DFT results

| Compound | Symmetry | System | Theory | Remark | Result |
|---|---|---|---|---|---|
| monoclinic TiO(SeO₄) | #14 | window: 700 1400 | r2SCAN+rVV10 | - | position of the strongest Raman peak between 700 and 1400 cm⁻¹ 705 cm-1; scattering efficiency S of the strongest band at Raman shifts from 700 to 1400 cm⁻¹ 3954.4 10⁻⁹ per cm and steradian; total Raman efficiency S_tot in the 700–1400 cm⁻¹ window without LO lines 4693.2 10⁻⁹ per cm and steradian; integrated intensity of the strongest Raman peak between 700 and 1400 cm⁻¹ relative to the whole spectrum 61 %; highest zone-centre vibrational wavenumber excluding the longitudinal-optical (LO) shift 1004 cm-1 |
| triclinic lithium tungsten oxide (Li₂WO₄) | #2 | - | r2SCAN | with a line 99% as strong at 856 cm⁻¹ | position of the strongest Raman peak between 700 and 1400 cm⁻¹ 768 cm-1 |
| triclinic K₅NaC₆O₁₈ | #1 | window: 700 1400 | PBEsol | - | position of the strongest Raman peak between 700 and 1400 cm⁻¹ 780 cm-1; scattering efficiency S of the strongest band at Raman shifts from 700 to 1400 cm⁻¹ 85.7 10⁻⁹ per cm and steradian; total Raman efficiency S_tot in the 700–1400 cm⁻¹ window without LO lines 340.0 10⁻⁹ per cm and steradian; integrated intensity of the strongest Raman peak between 700 and 1400 cm⁻¹ relative to the whole spectrum 9 %; highest zone-centre vibrational wavenumber excluding the longitudinal-optical (LO) shift 1730 cm-1 |
| KIO2F2 | Pca21 | window: 700 1400 | r2SCAN | - | position of the strongest Raman peak between 700 and 1400 cm⁻¹ 808 cm-1; scattering efficiency S of the strongest band at Raman shifts from 700 to 1400 cm⁻¹ 238.6 10⁻⁹ per cm and steradian; total Raman efficiency S_tot in the 700–1400 cm⁻¹ window without LO lines 499.3 10⁻⁹ per cm and steradian; integrated intensity of the strongest Raman peak between 700 and 1400 cm⁻¹ relative to the whole spectrum 24 %; highest zone-centre vibrational wavenumber excluding the longitudinal-optical (LO) shift 852 cm-1 |